Simulation summary

SrMg2As2 (P-3m1, No. 164) by r2SCAN meta-GGA -> cell volume per atom 25.0 Å3/atom
NaCa2Mg8Rh4 (101) surface (I4/mmm, No. 139) by r2SCAN meta-GGA -> γ_surf 0.85 J/m2
HgRhO2 (R-3m, No. 166) by DFT (PBEsol) -> theoretical density 9.84 g/cc, decomposition energy ΔE_d (compound minus competing phases) 56 meV/atom, N(E_F) 0.53 per eV per atom
GeSi4As (I4_1/a, No. 88) by r²SCAN+D4 -> ΔH_f -0.01 eV per atom
Ca8Sn (I4/mmm) by r2SCAN meta-GGA -> shear modulus 13 GPa, modulus of elasticity in tension 32 GPa
La3InC24 (P-6m2) by r²SCAN+rVV10 -> ΔH_f -0.07 eV per atom
Ca8Ni15SiO24(O2)7(OH) (Pm, No. 6) by r²SCAN+U -> cell volume per atom 13.0 Å3/atom
Ta2NbN3 (P-62m, No. 189) by r2SCAN meta-GGA -> ΔH_f -1.34 eV per atom
BaLa12Sn2TcO24 (R-3) by r2SCAN meta-GGA -> calculated electronic band gap 0.51 eV
Li2InGaTe4 (I-4, No. 82) by an optimally tuned hybrid with spin-orbit coupling -> calculated electronic band gap 2.67 eV
Sr2InPaO6 (P2_1/c, No. 14) by r2SCAN meta-GGA -> ΔH_f -3.14 eV per atom
LuAg3Sc2S6 (P31m, No. 157) by the study of doping limits (r²SCAN, against HSE06's band edges) -> E_CBM − E_pin for n-type doping 1.26 eV
Ir2VO6 (P4_2/mnm, No. 136) by r2SCAN meta-GGA -> total magnetic moment per atom 0.00 μ_B/atom
La4RhTe3 (I4_132, No. 214) by r²SCAN+rVV10 -> cell volume per atom 32.3 Å3/atom
BiAl(BO3)2 (R-3, No. 148) by r2SCAN meta-GGA -> theoretical density 5.77 g/cc, decomposition energy ΔE_d (compound minus competing phases) 1 meV/atom, cohesive energy 5.99 eV per atom
Ta10NbPd (P4/mmm, No. 123) by DFT (PBEsol) -> cell volume per atom 17.3 Å3/atom
Mo3Co2Si3 (Pm, No. 6) by r2SCAN meta-GGA -> ΔE for the lowest-energy site swap of two unlike atoms -0.39 eV
Sc6Mg2B8F (P3m1, No. 156) by DFT (PBEsol) -> shear modulus 75 GPa, modulus of elasticity in tension 184 GPa
(C6H10N2)Br2 (P-1) by HSE06 hybrid DFT -> calculated min. direct gap 4.86 eV, calculated band gap with SOC 4.71 eV
LaMoN3 (C2/c) by HSE06 hybrid DFT -> calculated electronic band gap 3.09 eV
TlPd3O4 (Fm-3m) by HSE06 hybrid DFT -> calculated electronic band gap 2.64 eV
BaTb2Ir6 (P-3m1, No. 164) by r2SCAN meta-GGA -> theoretical density 15.86 g/cc, decomposition energy ΔE_d (compound minus competing phases) 74 meV/atom, N(E_F) 0.97 per eV per atom
Y4WN4 (001) surface (P4/nmm, No. 129) by r2SCAN meta-GGA -> γ_surf 1.15 J/m2
MgIr2 (P63/mmc), (20-23) surface by r2SCAN meta-GGA -> γ_surf 2.00 J/m2
Ca2BiNbO6 (R3, No. 146) by derived from HSE06, and from the study of self-trapping (r²SCAN, with the carrier's self-interaction removed), with any spin-orbit correction -> calculated separation of the self-trapped hole level from the CBM (any SOC correction included in the gap) 1.78 eV
Na3Dy4Cu24PtO32 (Cm, No. 8) by r²SCAN+U (remark: 4f moments left out) -> total magnetic moment per atom 0.02 μ_B/atom
zirconium digermanide (ZrGe2) (Fddd, No. 70) by r2SCAN meta-GGA -> shear modulus 88 GPa, modulus of elasticity in tension 212 GPa
AuVO4 (C2/c) by r²SCAN+U -> compression modulus 23 GPa
CsNi20N4 (010) surface (Cmmm, No. 65) by RPBE -> RPBE ΔE_ads(*H) 0.12 eV
DyIn3O6 (I2_12_12_1, No. 24) by an optimally tuned hybrid (remark: 4f levels left out) -> calculated electronic band gap 3.73 eV
V4Si3O16 (I-43d) by r²SCAN+U -> total magnetic moment per atom 0.00 μ_B/atom
RuRh3P3 (Pnma) by r2SCAN meta-GGA -> cell volume per atom 13.9 Å3/atom